orthorhombic TlOCl (Pmmn); rev-vdW-DF2; G_VRH: 15.16 GPa; isotropic Young's modulus in the Voigt–Reuss–Hill (VRH) scheme: 38.73 GPa; Hill-averaged Poisson ratio: 0.277
hexagonal ScCu2Al3 intermetallic (P6/mmm); PET-OMat-S (machine-learned potential); G_VRH: 67.01 GPa; isotropic Young's modulus in the Voigt–Reuss–Hill (VRH) scheme: 163.7 GPa; C11: 170.7 GPa; C12: 48.37 GPa; C13: 58.23 GPa; C33: 217.7 GPa
orthorhombic cadmium zirconium sulfide (CdZr3S) (Cmcm); MACE-MPA-0 (machine-learned potential); G_VRH: 38.83 GPa; isotropic Young's modulus in the Voigt–Reuss–Hill (VRH) scheme: 104.2 GPa; Hill-averaged Poisson ratio: 0.342; polycrystalline longitudinal sound velocity: 4.963 km s⁻¹; shear sound speed (polycrystalline): 2.430 km s⁻¹; θD^el: 293.9 K
Al3Ga4N4As3 (Imm2); MACE-MPA-0 (machine-learned potential) (remark: doubtful: it relaxed to a cell whose proportions differ from the given one's by over 8%); G_VRH: 37.64 GPa; isotropic Young's modulus in the Voigt–Reuss–Hill (VRH) scheme: 99.72 GPa; Hill-averaged Poisson ratio: 0.325; empirical-model Hv: 5.683 GPa; polycrystalline longitudinal sound velocity: 5.475 km s⁻¹; shear sound speed (polycrystalline): 2.789 km s⁻¹
Rh5Ni4 (C2/m); PET-OMat-S (machine-learned potential); G_VRH: 100.1 GPa; isotropic Young's modulus in the Voigt–Reuss–Hill (VRH) scheme: 259.5 GPa; Hill-averaged Poisson ratio: 0.296; polycrystalline longitudinal sound velocity: 5.639 km s⁻¹; shear sound speed (polycrystalline): 3.033 km s⁻¹; θD^el: 432.0 K
YCoGe2 (Cmcm); MACE-MPA-0 (machine-learned potential); G_VRH: 40.11 GPa; isotropic Young's modulus in the Voigt–Reuss–Hill (VRH) scheme: 106.9 GPa; Hill-averaged Poisson ratio: 0.333; polycrystalline longitudinal sound velocity: 4.858 km s⁻¹; shear sound speed (polycrystalline): 2.431 km s⁻¹; θD^el: 310.2 K
tetragonal LuMn2Sn2 intermetallic (I4/mmm); PET-OMat-S (machine-learned potential) (remark: not the ground state); G_VRH: 22.54 GPa; isotropic Young's modulus in the Voigt–Reuss–Hill (VRH) scheme: 60.31 GPa; Hill-averaged Poisson ratio: 0.338
tetragonal hafnium antimonide (Hf3Sb4) (I4/mmm); PET-OMAD-S (machine-learned potential); G_VRH: 56.03 GPa; isotropic Young's modulus in the Voigt–Reuss–Hill (VRH) scheme: 138.3 GPa; C11: 141.0 GPa; C12: 93.34 GPa; C13: 45.45 GPa; C33: 138.2 GPa
trigonal barium aluminum titanium oxide (BaAl2Ti2O8) (P-3); SevenNet-l3i5 (machine-learned potential); G_VRH: 26.96 GPa; isotropic Young's modulus in the Voigt–Reuss–Hill (VRH) scheme: 71.26 GPa; C11: 117.7 GPa; C12: 54.72 GPa; C13: 43.02 GPa; C33: 90.32 GPa
orthorhombic FeCu2GeSe4 (Pmn21); MACE-MPA-0 (machine-learned potential) (remark: not the ground state); G_VRH: 20.58 GPa; isotropic Young's modulus in the Voigt–Reuss–Hill (VRH) scheme: 55.17 GPa; Hill-averaged Poisson ratio: 0.340; polycrystalline longitudinal sound velocity: 3.995 km s⁻¹; shear sound speed (polycrystalline): 1.966 km s⁻¹; θD^el: 233.6 K
Ba2AlTaO6 (Fm-3m); SevenNet-0 (machine-learned potential); G_VRH: 80.94 GPa; isotropic Young's modulus in the Voigt–Reuss–Hill (VRH) scheme: 206.9 GPa; Hill-averaged Poisson ratio: 0.278; polycrystalline longitudinal sound velocity: 5.989 km s⁻¹; shear sound speed (polycrystalline): 3.321 km s⁻¹; θD^el: 467.3 K
Mg6SnSSe6 (R3m); DFT-PBEsol; G_VRH: 40.07 GPa; isotropic Young's modulus in the Voigt–Reuss–Hill (VRH) scheme: 99.63 GPa; C11: 112.9 GPa; C12: 37.54 GPa; C13: 40.71 GPa
rhombohedral KB2AsO6 (R-3); DFT-PBEsol; G_VRH: 44.49 GPa; isotropic Young's modulus in the Voigt–Reuss–Hill (VRH) scheme: 110.5 GPa; C11: 231.7 GPa; C12: 37.60 GPa; C13: 35.57 GPa
Rb2CdGeO4 (I-4); DFT-PBEsol; G_VRH: 17.23 GPa; isotropic Young's modulus in the Voigt–Reuss–Hill (VRH) scheme: 46.50 GPa; C11: 110.4 GPa; C12: 33.46 GPa; C13: 45.05 GPa
tetragonal yttrium hafnium nitride (YHf2N3) (I4/mmm); PET-OMAD-S (machine-learned potential); G_VRH: 158.1 GPa; isotropic Young's modulus in the Voigt–Reuss–Hill (VRH) scheme: 385.5 GPa; C11: 414.2 GPa; C12: 176.7 GPa; C13: 89.89 GPa; C33: 519.7 GPa
rhombohedral KHCl2 (R-3m); DFT-PBEsol; G_VRH: 2.13 GPa; isotropic Young's modulus in the Voigt–Reuss–Hill (VRH) scheme: 6.04 GPa; C11: 14.11 GPa; C12: 9.28 GPa; C13: 10.67 GPa
tetragonal Mg2GeO4 (I-42d); DFT-r2SCAN; G_VRH: 40.81 GPa; isotropic Young's modulus in the Voigt–Reuss–Hill (VRH) scheme: 107.6 GPa; C11: 122.4 GPa; C12: 89.95 GPa; C13: 79.94 GPa [measured: Mg2GeO4 (spinel, Fd-3m): shear modulus = 110 GPa (single crystal, 298 K)]
triclinic Zr10NbW intermetallic (P-1); PET-OMat-S (machine-learned potential); G_VRH: 19.93 GPa; isotropic Young's modulus in the Voigt–Reuss–Hill (VRH) scheme: 55.44 GPa; Hill-averaged Poisson ratio: 0.391; polycrystalline longitudinal sound velocity: 3.864 km s⁻¹; shear sound speed (polycrystalline): 1.637 km s⁻¹; θD^el: 196.3 K
triclinic C18H15ClF3NO (P1); SevenNet-l3i5+D3(BJ) (machine-learned potential); G_VRH: 4.44 GPa; isotropic Young's modulus in the Voigt–Reuss–Hill (VRH) scheme: 11.70 GPa; Hill-averaged Poisson ratio: 0.319
orthorhombic La2NiPdZn intermetallic (Imm2); MACE-MPA-0 (machine-learned potential); G_VRH: 18.02 GPa; isotropic Young's modulus in the Voigt–Reuss–Hill (VRH) scheme: 49.49 GPa; Hill-averaged Poisson ratio: 0.373; polycrystalline longitudinal sound velocity: 3.413 km s⁻¹; shear sound speed (polycrystalline): 1.535 km s⁻¹; θD^el: 183.8 K
rhombohedral CaSrNI (R3m); DFT-r2SCAN; G_VRH: 31.02 GPa; isotropic Young's modulus in the Voigt–Reuss–Hill (VRH) scheme: 77.18 GPa; relative total energy (R-3m phase taken as zero): -0.27 meV per atom; Hill-averaged Poisson ratio: 0.244; polycrystalline longitudinal sound velocity: 4.527 km s⁻¹
orthorhombic Fe5Ir intermetallic (Cmmm); MACE-MPA-0 (machine-learned potential); G_VRH: 84.38 GPa; isotropic Young's modulus in the Voigt–Reuss–Hill (VRH) scheme: 220.8 GPa; Hill-averaged Poisson ratio: 0.308; polycrystalline longitudinal sound velocity: 5.411 km s⁻¹; shear sound speed (polycrystalline): 2.849 km s⁻¹; θD^el: 408.1 K
monoclinic Ca2Pd2Sn3Pb intermetallic (Cm); PET-OMat-S (machine-learned potential); G_VRH: 17.53 GPa; isotropic Young's modulus in the Voigt–Reuss–Hill (VRH) scheme: 47.31 GPa; Hill-averaged Poisson ratio: 0.350; polycrystalline longitudinal sound velocity: 3.226 km s⁻¹; shear sound speed (polycrystalline): 1.551 km s⁻¹; θD^el: 179.0 K
tetragonal Re3Cr2 intermetallic (P4/mmm); PET-OMat-S (machine-learned potential); G_VRH: 106.0 GPa; isotropic Young's modulus in the Voigt–Reuss–Hill (VRH) scheme: 284.1 GPa; C11: 413.4 GPa; C12: 224.5 GPa; C13: 257.4 GPa; C33: 369.0 GPa